Computed values

rVV10 gives a neutral Se vacancy defect in chromium selenide bromide (CrSeBr) [P3m1] (27 atoms per supercell) a net spin moment of the cell of 29 μB and a largest spin moment on one atom of 3.338 μB.
r2SCAN-L gives Co substituting for Mo in MoO3-II [P21/m] (1 in 8) a net spin moment of the cell of 3 μB and a largest spin moment on one atom of 0.979 μB.
r2SCAN+D4 predicts that a neutral Rb vacancy in Rb2MgCdF6 [Fm-3m] (30-atom cell) has a net spin moment of the cell of 1 μB and a largest spin moment on one atom of 0.077 μB.
TM predicts that a Ga atom occupying a Zn lattice site in PdZnF$_6$ [R$\bar{3}$] (sublattice concentration 1/4) has a net spin moment of the cell of 1 μB and a largest spin moment on one atom of 0.229 μB.
DFT-r2SCAN gives a Pt atom occupying a vanadium lattice site in tetragonal lanthanum vanadate [I4$_1$/amd] (Pt doping level: 25%) a net spin moment of the cell of 1 μB and a largest spin moment on one atom of 0.335 μB.
DFT-r2SCAN gives a Sb atom occupying a S lattice site (site 1 of 2) in SrCa$_5$S$_6$ [C2/m] (sublattice concentration 1/18) a net spin moment of the cell of 1 μB and a largest spin moment on one atom of 0.465 μB.
DFT-PBEsol gives Al substituting for Ge (site 1 of 2) in YGe2NbO8 [I-4m2] (1 in 8) (remark: doubtful: the moment doesn't fit the electron count, so bands are partly filled on this k-mesh) a net spin moment of the cell of 0.801 μB and a largest spin moment on one atom of 0.036 μB.
DFT-PBEsol predicts that a neutral K vacancy defect in KNa$_2$AsI$_6$ [R3] (40 atoms per supercell) (remark: doubtful: the moment doesn't fit the electron count, so bands are partly filled on this k-mesh) has a net spin moment of the cell of 0.768 μB and a largest spin moment on one atom of 0.052 μB.
BEEF-vdW gives a Ta atom occupying a Ca lattice site in brownmillerite dicalcium aluminate (sublattice concentration 1/8) a net spin moment of the cell of 0.999 μB and a largest spin moment on one atom of 0.609 μB.
DFT-PBEsol predicts that the neutral Hf self-interstitial in HfAuAl [F$\bar{4}$3m] (48 atoms per supercell) (remark: doubtful: the moment doesn't fit the electron count, so bands are partly filled on this k-mesh) has a net spin moment of the cell of 2.75 μB and a largest spin moment on one atom of 0.834 μB.
r2SCAN+D3(BJ) gives a neutral In vacancy defect (next to 1 As and 3 Sb) in In$_3$Al$_4$AsSb$_6$ [R3m] (42 atoms per supercell) (remark: doubtful: the moment doesn't fit the electron count, so bands are partly filled on this k-mesh) a net spin moment of the cell of 0.723 μB and a largest spin moment on one atom of 0.188 μB.
DFT-PBEsol gives a vanadium atom occupying a Zn lattice site in ordered Hg$_{0.6}$Zn$_{0.4}$Te [Cm] (sublattice concentration 1/6) (remark: doubtful: the moment doesn't fit the electron count, so bands are partly filled on this k-mesh) a net spin moment of the cell of 2.889 μB and a largest spin moment on one atom of 2.349 μB.